Calculated properties

Task: estimate the PET-OMat-S (machine-learned potential) result for VMoB (Cmcm).
Answer: bulk modulus 255 GPa

Task: estimate the GGA-PBEsol result for cubic double perovskite strontium chromium rhenium oxide (remark: doubtful: it includes the strain energy of another functional's geometry).
Answer: formation energy from the elements -2.45 eV/atom

Task: estimate the WC result for KAlSe$_2$ (I$\bar{4}$2d).
Answer: volume 28.2 Å³ per atom

Q: What does OFR2 give for TiTaCr (Imma) (remark: doubtful: it includes the strain energy of another functional's geometry)?
A: The formation energy from the elements is 0.01 eV/atom.

Task: estimate the LDA (VWN) result for SrMgPF (P4/nmm) (remark: doubtful).
Answer: hole effective mass m$_h$* harmonically averaged over directions 0.574 m0

Task: estimate the r2SCAN meta-GGA result for Y$_5$Rh$_2$O$_{12}$ (C2/m) (P = 4 GPa).
Answer: unit-cell edge length a 12.19 Å, lattice parameter b 5.825 Å, c 7.156 Å, mass density 5.762 g/cm3, mean nearest-neighbor separation 2.102 Å and shortest Y–neighbor distance in the first coordination shell 2.274 Å

Task: estimate the GGA-PBEsol result for Cu2ZnGeTe4 (I-42m) (-0.5% biaxial strain in the (110) plane).
Answer: computed bandgap energy 0.00 eV

Q: What does GGA-PBEsol give for KLiTlBi (R3m)?
A: The mass density is 5.869 g/cm3, the mean nearest-neighbor separation is 3.099 Å, the unit-cell edge length a is 4.834 Å, the c is 19.27 Å and the ⟨d⟩ from the Bi site to its 3 NNs is 2.796 Å.

Q: What does GGA-PBEsol give for Ti$_5$WCo$_4$ (P4/mmm)?
A: The volume is 13.2 Å³ per atom.

Q: What does HSE06 hybrid DFT give for FrCrTe2 (R-3m)?
A: The elastic tensor component C$_{44}$ is 20.43 GPa, the highest spin magnetic moment among all atomic sites is 3.539 Bohr magnetons, the Poisson's ratio (Voigt–Reuss–Hill average) is 0.239, the longitudinal sound speed in the polycrystalline material is 3.029 km s⁻¹, the transverse sound velocity v$_t$ of the polycrystalline aggregate is 1.773 km s⁻¹ and the θ$_D$ from the mean sound velocity is 181.4 K.

Q: What does PET-MAD-S 1.6 (machine-learned potential) give for Ti$_2$NbN$_3$ (Immm) ((010) plane strained biaxially by -1%)?
A: The E(ε) − E(0) is 4.018 meV atom⁻¹ and the average of the two in-plane principal stresses (tension taken as positive) is -6.682 GPa.

Q: What does DFT-LDA give for ZrPdGe$_4$ (P2/m)?
A: The mean density of states in a window of roughly ±0.2 eV centred on E$_F$ is 0.475 states/eV per atom.